First-principles data

compound, symmetry, system, theory, remark, result
Nb3Au2 intermetallic, "I4/mmm, tetragonal", "Ru(Nb) (next to 2 Au and 12 Nb), 1 in 15", TASK, -, N(E) within ~0.4 eV of E_F 0.576 states/eV per atom
Co2FeSi (cobalt iron silicide), "Fm-3m, cubic", "Rh(Fe), 1 in 8", PBEsol, -, N(E) within ~0.4 eV of E_F 0.858 states/eV per atom; spin polarization around the Fermi energy -52.83 %; maximum local spin moment 2.808 μ_B
Zr6Sn2O (zirconium tin oxide), "P4/mnc, tetragonal", "Sn(Zr)× (14-fold site), 36-atom cell", HSE06, -, N(E) within ~0.4 eV of E_F 0.530 states/eV per atom
Ti2Rh2Ni2GaAl, "P-4m2, tetragonal", "Al(Ga)×, 32-atom cell", r2SCAN, -, N(E) within ~0.4 eV of E_F 0.802 states/eV per atom
Y5AgSe2S2, "C2/m, monoclinic", -, PBEsol, -, "N(E) within ~0.4 eV of E_F 0.495 states/eV per atom; energy of mixing ΔE_mix (reference states: Y5AgSe4 and Y5AgS4, both in space group C2/m) 2.289 meV atom⁻¹"
RhAgF6, R-3, "Sb substituting for Ag, 1 in 4", vdW-DF2, -, N(E) within ~0.4 eV of E_F 0.609 states/eV per atom; spin polarization around the Fermi energy -41.65 %; total spin magnetic moment of the cell 5.988 μ_B; maximum local spin moment 0.814 μ_B
HfGaS (hafnium gallium sulfide), "P4/nmm, tetragonal", "S(Ga)×, 48-atom cell", PBEsol, doubtful, N(E) within ~0.4 eV of E_F 0.275 states/eV per atom
nickel rhodite, "I41/amd, tetragonal", "As(O), 1 in 16", r2SCAN, "doubtful: the average over energy may be far from the value at the Fermi level itself, and can even change the other way", N(E) within ~0.4 eV of E_F 0.275 states/eV per atom; spin polarization around the Fermi energy -13.12 %
Sr8In2P (strontium indium phosphide), "P-1, triclinic", "In(i)×, 33-atom cell", HSE06, -, N(E) within ~0.4 eV of E_F 0.651 states/eV per atom
Cu4TeSe5, Pmmn, "Bi substituting for Se (next to 4 Cu), 1 in 20", r2SCAN, -, N(E) within ~0.4 eV of E_F 0.544 states/eV per atom
Mg4Pd5Au4 intermetallic, "P-1, triclinic", "Fe(Pd) (next to 3 Au, 5 Mg and 4 Pd), 1 in 10", HSE06, -, N(E) within ~0.4 eV of E_F 0.277 states/eV per atom; spin polarization around the Fermi energy -2.56 %; total spin magnetic moment of the cell 3.586 μ_B; maximum local spin moment 3.555 μ_B
ZrTaCo4 intermetallic, "F-43m, cubic", -, BEEF-vdW, "doubtful: the average over energy may be far from the value at the Fermi level itself, and can even change the other way", N(E) within ~0.4 eV of E_F 1.419 states/eV per atom
ZrNi2Si2, I4/mmm, "Li substituting for Ni, 1 in 10", PBEsol, -, N(E) within ~0.4 eV of E_F 0.530 states/eV per atom
NbW3Mo2, P4/mmm, "Mn substituting for W (next to 8 W), 1 in 12", SOGGA, -, N(E) within ~0.4 eV of E_F 0.567 states/eV per atom; spin polarization around the Fermi energy 11.14 %; total spin magnetic moment of the cell 1.184 μ_B; maximum local spin moment 1.527 μ_B
MgZrPtPd intermetallic, "F-43m, cubic", "Pd(Pt)×, 32-atom cell", r2SCAN, -, N(E) within ~0.4 eV of E_F 0.570 states/eV per atom
Mg5Zn, Pmmm, "Cd substituting for Zn, 1 in 12", OFR2, -, N(E) within ~0.4 eV of E_F 0.389 states/eV per atom
V2Ir9Cu intermetallic, "P4/mmm, tetragonal", "neutral antisite vanadium on the Cu sublattice, 48-atom cell", r2SCAN, -, N(E) within ~0.4 eV of E_F 0.716 states/eV per atom
Hf8Ga2C3N3, P-3m1, "neutral H interstitial, 48-atom cell", vdW-DF3-opt2, -, N(E) within ~0.4 eV of E_F 0.237 states/eV per atom
TiCo2P2 (titanium cobalt phosphide), "P-3m1, trigonal", "Fe(Co), 8.33% Fe", vdW-DF2, -, N(E) within ~0.4 eV of E_F 0.873 states/eV per atom
BaMg2Ag4 intermetallic, "I4/mmm, tetragonal", "H(i)×, 28-atom cell", mBEEF, -, N(E) within ~0.4 eV of E_F 0.355 states/eV per atom
Pd5ZnBi, P4/mmm, -, PBEsol, -, N(E) within ~0.4 eV of E_F 0.546 states/eV per atom
Sc4GaN3 (scandium gallium nitride), "P63/mmc, hexagonal", -, MN15-L, -, N(E) within ~0.4 eV of E_F 0.200 states/eV per atom
In6AlP3As4, "Cm, monoclinic", -, HSE06, -, N(E) within ~0.4 eV of E_F 0.354 states/eV per atom
Sc5Si2Te, "Fmmm, orthorhombic", "Si(Te)×, 32-atom cell", PBEsol, -, N(E) within ~0.4 eV of E_F 1.253 states/eV per atom